Computed values

ZrTe3 [Cmcm], (001) surface
functional: r2SCAN+D4
WF: 5.11 eV

Ru2TiGe [Fm-3m], (110) surface
functional: r2SCAN meta-GGA
WF: 4.36 eV

trirutile Ta2VO6(110) slab
functional: r2SCAN meta-GGA
WF: 4.25 eV

CsCo2As2 [I4/mmm], (001) surface, no spin
functional: r2SCAN meta-GGA
WF: 1.56 eV

CaIr2P2(103) slab [I4/mmm, no. 139]
functional: r2SCAN meta-GGA
WF: 3.78 eV

GeSb2 [P-3m1], (01-12) surface
functional: r2SCAN+rVV10
WF: 4.46 eV

Sc4SbTeBr4(001) slab [P2/m, no. 10]
functional: r2SCAN meta-GGA
WF: 3.70 eV

TlBi(001) slab [P21/m, no. 11]
functional: r2SCAN meta-GGA
WF: 3.61 eV

FeNi2 [I41/amd], (114) surface
functional: r2SCAN meta-GGA
WF: 4.69 eV

Na3Ti4O8(0001) slab [R-3m, no. 166]
functional: r2SCAN meta-GGA
WF: 2.58 eV

BaRu3Ge2 [P6/mmm], (10-10) surface
functional: r2SCAN meta-GGA
WF: 2.40 eV

Ag2ZnIn7(213) slab [I4/mmm, no. 139]
functional: r2SCAN meta-GGA
WF: 4.04 eV

HfGaSb(100) slab [Fdd2, no. 43]
functional: r2SCAN+rVV10
WF: 4.10 eV

KNbTe2 [P63/mmc], (10-12) surface
functional: r2SCAN meta-GGA
WF: 3.41 eV

W3N(0001) slab [R-3c, no. 167]
functional: r2SCAN meta-GGA
WF: 5.00 eV

TiSeS(100) slab [F-43m, no. 216]
functional: r2SCAN+rVV10
WF: 5.83 eV

Ta4PtP(100) slab [P4/mcc, no. 124]
functional: r2SCAN meta-GGA
WF: 4.14 eV

K2YO2 [P-3m1], (01-13) surface
functional: r2SCAN meta-GGA
WF: 2.36 eV

cubic copper(I) arsenide(110) slab
functional: r2SCAN meta-GGA
WF: 4.53 eV

Mo2Si2P5(0001) slab [R3m, no. 160]
functional: r2SCAN+D4
WF: 4.68 eV

Ta2W3Si10(11-2) slab [C2/m, no. 12]
functional: r2SCAN meta-GGA
WF: 4.77 eV

HfCuSi2(113) slab [P4/nmm, no. 129]
functional: DFT (PBEsol)
WF: 4.15 eV

CsAu2Cd2(001) slab [I4/mmm, no. 139]
functional: r2SCAN+rVV10
WF: 2.13 eV

silicon monophosphide(100) slab [I4/m, no. 87]
functional: r2SCAN meta-GGA
WF: 5.20 eV

Ce3MnC3 [Cmcm], (111) surface
functional: r2SCAN meta-GGA
WF: 2.20 eV

Na6MnO4 [P63mc], (10-10) surface
functional: r2SCAN meta-GGA
WF: 2.18 eV

Li3Hg(111) slab [Pm-3m, no. 221]
functional: r2SCAN meta-GGA
WF: 3.44 eV

NaLi2Ga9Sn3P12(11-20) slab [P3m1, no. 156]
functional: r2SCAN+rVV10
WF: 4.88 eV

TiZnSb2(100) slab [I-42d, no. 122]
functional: r2SCAN meta-GGA
WF: 4.62 eV

Cu6Sn4Si6P12S(110) slab [I-43m, no. 217]
functional: r2SCAN meta-GGA
WF: 4.95 eV

TiMoRu2 [Fm-3m], (211) surface
functional: DFT (PBEsol)
WF: 4.26 eV

Y2Cu3Zn14(10-11) slab [R-3m, no. 166]
functional: r2SCAN meta-GGA
WF: 4.00 eV